Simulation summary

| Crystal | Space group | System | Theory | Remark | Result |
|---|---|---|---|---|---|
| Pd2AsP2Se | P21212 | (010) surface | RPBE | - | DFT-RPBE adsorption energy E_ads of H -0.42 eV |
| (001) orthorhombic Ni₄ZnB₄ surface | No. 71 | - | RPBE | - | DFT-RPBE adsorption energy E_ads of H 0.05 eV; DFT-RPBE adsorption energy E_ads of S -1.41 eV; difference in energy of adsorption (H minus S) at the GGA-RPBE level 1.46 eV |
| (001) tetragonal ZrRu₂Si₂ surface | No. 139 | - | RPBE | - | DFT-RPBE adsorption energy E_ads of H -0.16 eV |
| (310) tetragonal Nb₄N₅ surface | No. 87 | - | RPBE | - | DFT-RPBE adsorption energy E_ads of H -0.12 eV |
| (001) epsilon1-Cu₃Ge surface | No. 59 | slab: large | RPBE | - | DFT-RPBE adsorption energy E_ads of H -0.09 eV; adsorption energy of CH₃ calculated with the RPBE functional 0.93 eV; DFT-RPBE adsorption energy of atomic hydrogen minus that of CH₃ -1.01 eV |
| MgPt2Zn | I4/mmm | (112) surface | RPBE | - | DFT-RPBE adsorption energy E_ads of H -0.44 eV; adsorption energy of OH calculated with the RPBE functional -0.15 eV; DFT-RPBE adsorption energy of atomic hydrogen minus that of OH -0.28 eV |
| (110) cubic Cu₁₁ZnGa₄ surface | No. 221 | - | RPBE | relaxed again to a volume 8% larger than its try's | DFT-RPBE adsorption energy E_ads of H -0.16 eV; adsorption energy of CH₃ calculated with the RPBE functional 1.06 eV; DFT-RPBE adsorption energy of atomic hydrogen minus that of CH₃ -1.22 eV |
| (111) cubic ScNiPt₆ surface | No. 225 | - | RPBE | - | DFT-RPBE adsorption energy E_ads of H -0.45 eV; adsorption energy of OH calculated with the RPBE functional -0.53 eV; DFT-RPBE adsorption energy of atomic hydrogen minus that of OH 0.08 eV |
| (0001) hexagonal Hf₂ZrSn₂N₂ surface | No. 194 | slab: large | RPBE | - | DFT-RPBE adsorption energy E_ads of H 0.33 eV |
| (111) Cu3Au-type Pt₃Zn surface | - | - | RPBE | - | DFT-RPBE adsorption energy E_ads of H -0.35 eV; adsorption energy of CO calculated with the RPBE functional -1.53 eV; DFT-RPBE adsorption energy of atomic hydrogen minus that of CO 1.18 eV |
| (112) CuAu-I InAlAs₂ surface | - | - | RPBE | - | DFT-RPBE adsorption energy E_ads of H 0.67 eV |
| (001) tetragonal Mg₂RhAgSb₂ surface | No. 111 | - | RPBE | - | DFT-RPBE adsorption energy E_ads of H 0.19 eV |
| (110) cubic Fe₅Co₃ surface | No. 229 | slab: large | RPBE | - | DFT-RPBE adsorption energy E_ads of H -0.49 eV; DFT-RPBE adsorption energy E_ads of N -0.51 eV; difference in energy of adsorption (H minus N) at the GGA-RPBE level 0.02 eV |
| (101) monoclinic CrTc₉As₁₉Te surface | No. 6 | - | RPBE | - | DFT-RPBE adsorption energy E_ads of H 0.06 eV; adsorption energy of OH calculated with the RPBE functional -0.28 eV; DFT-RPBE adsorption energy of atomic hydrogen minus that of OH 0.34 eV |
| (001) tetragonal Fe₁₀BeZn surface | No. 123 | slab: large | RPBE | - | DFT-RPBE adsorption energy E_ads of H -0.25 eV; DFT-RPBE adsorption energy E_ads of N -1.16 eV; difference in energy of adsorption (H minus N) at the GGA-RPBE level 0.90 eV |
| (0001) rhombohedral CoNi₄Cu₁₁ surface | No. 166 | - | RPBE | - | DFT-RPBE adsorption energy E_ads of H -0.08 eV; DFT-RPBE adsorption energy E_ads of S -0.87 eV; difference in energy of adsorption (H minus S) at the GGA-RPBE level 0.78 eV |